{"formula": "the reactant complex of the gas-phase protolysis ScCp3 + CH3OH → Sc(CH3O)Cp2 + CpH", "case": "singlet", "xc": "PW6B95-D3(BJ)//ωB97X-D3(BJ)", "remark": "not checked against measurements", "H − H(separated reactants) at 298 K [kJ mol⁻¹]": -49.8}
{"formula": "the product complex of the gas-phase silylation GaF3 + Si2Cl6 → Ga(SiCl3)F2 + SiCl3F", "case": "singlet", "xc": "ωB97M-V//ωB97X-D3(BJ)", "remark": "not checked against measurements", "H − H(separated reactants) at 298 K [kJ mol⁻¹]": -136.5}
{"formula": "gas-phase Zr(N(CH3)2)4·CH3 complex preceding the abstraction that gives Zr(CH3NCH2)(N(CH3)2)3 and CH4", "case": "doublet spin state", "xc": "PBE0-D3(BJ)//ωB97X-D3(BJ)", "remark": "not checked against measurements", "H − H(separated reactants) at 298 K [kJ mol⁻¹]": -9.3}
{"formula": "reactant complex of the gas-phase protolysis W((CH3)3CN)2(N(CH3)2)2 + N2H4 → W((CH3)3CN)2(N(CH3)2)(NH2NH) + HN(CH3)2", "case": "multiplicity = 1", "xc": "PBE0-D3(BJ)//ωB97X-D3(BJ)", "remark": "not checked against measurements", "H − H(separated reactants) at 298 K [kJ mol⁻¹]": -22.9}